Computed values

With DFT (r2SCAN), we obtain for the (001) surface of SrRuO4 (I41/a) (ending in 2 O over SrRu, from the bulk band edges) an ionization potential of 5.4 eV.
Calculations on the (201) face of α-La2S3 (terminated by half a plane of S over S (out of LaS), half a plane of La, La (out of LaS), half a plane of S and S, from the bulk band edges) with r2SCAN+rVV10 yield an ionization potential of 5.3 eV.
Calculations on the (010) face of MnInF3 (P-1, #2) (terminated by F over In, from the bulk band edges) with hybrid DFT (HSE06) yield an ionization potential of 4.7 eV.
With r2SCAN+rVV10, we obtain for the (001) face of Ag2In2Te3S (C2, #5) (terminated by Te over In, from the bulk band edges) an ionization potential of 5.4 eV.